{"compound": "α-cristobalite SiO2(101) slab bearing 4.9 single silanols (≡Si-OH) per square nanometer of surface", "system": "band of the O-H stretch of hydrogen-bonded OH bonded to Si (one mode per cell) at the reacting site after the step O-HfCl3* + NH3 → O-HfCl2(NH2)* + HCl (earlier: HfCl4 binds at O-H and loses Cl as HCl), computational cell 1.6 nm² in area", "method": "DFT-PBEsol", "remark": "the product may have lower forms", "⟨d⟩ of the stretching bonds [angstrom]": 1.026}
{"compound": "Cl⁺ fragment ion production via e⁻ + BCl2 → BCl + Cl⁺ + 2e⁻ in the gas phase", "method": "PBE0-D3(BJ)//ωB97X-D3(BJ)", "remark": "not checked against measurements", "0 K thermochemical limit for the reaction [eV]": 16.75}